crystal	space group	system	method	cell volume per atom [Å³ per atom]
MgZnTe2	P-4m2	-1.2% uniaxial strain along [001]	LDA	30